Simulation summary

- Heusler LiAg₂In (Fm-3m): r²SCAN + SOC (remark: The undoped crystal's own electrons and holes change the coefficient by 10 μV/K or more up to 10²¹ per cm³ at 300 K, up to 10²¹ at 600 K and up to 10²¹ at 900 K, and the second set's often at heavier doping and lower temperature too. Those values hang on the overlap, and on giving electrons and holes the same relaxation time. r2SCAN can close a real gap) intrinsic Seebeck coefficient at 300 K with DOS scattering -1 μV/K, intrinsic Seebeck coefficient at 600 K with DOS scattering -3 μV/K, intrinsic Seebeck coefficient at 900 K with DOS scattering -4 μV/K
- ordered PtSe₀.₂₅S₀.₇₅ (P-4m2): HSE06 + SOC intrinsic Seebeck coefficient at 900 K with DOS scattering -285 μV/K
- Ca₂Sb₂S₅ (P2₁/c): r²SCAN + SOC intrinsic Seebeck coefficient at 900 K with DOS scattering -303 μV/K
- tantalum cobalt aluminum antimonide (Ta₂Co₂AlSb) (I-42d): r²SCAN + SOC (remark: The undoped crystal's own electrons and holes change the coefficient by 10 μV/K or more up to 10¹⁹ per cm³ at 900 K, and the second set's often at heavier doping and lower temperature too. Those values hang on the gap, and on giving electrons and holes the same relaxation time. HSE06 gives these bands a gap of 1.31 eV) intrinsic Seebeck coefficient at 600 K with DOS scattering 77 μV/K, intrinsic Seebeck coefficient at 900 K with DOS scattering -159 μV/K
- ordered CdTe₀.₇₅S₀.₂₅ (Pmm2): HSE06 + SOC intrinsic Seebeck coefficient at 600 K with DOS scattering -962 μV/K, intrinsic Seebeck coefficient at 900 K with DOS scattering -649 μV/K
- strontium tin sulfide (SrSnS₃) (Pnma): HSE06 + SOC intrinsic Seebeck coefficient at 900 K with DOS scattering -554 μV/K
- InSiP₃ (Pnma): r²SCAN + SOC (remark: The undoped crystal's own electrons and holes change the coefficient by 10 μV/K or more up to 10¹⁸ per cm³ at 300 K, up to 10¹⁹ at 600 K and up to 10²⁰ at 900 K, and the second set's often at heavier doping and lower temperature too. Those values, of which some even have their sign reversed, hang on the gap, and on giving electrons and holes the same relaxation time. r2SCAN usually makes a gap too narrow. HSE06 gives these bands a gap of 0.50 eV) intrinsic Seebeck coefficient at 300 K with DOS scattering -63 μV/K, intrinsic Seebeck coefficient at 600 K with DOS scattering 31 μV/K, intrinsic Seebeck coefficient at 900 K with DOS scattering 72 μV/K
- CsAu3S2 (P-3m1): r²SCAN + SOC intrinsic Seebeck coefficient at 900 K with DOS scattering -503 μV/K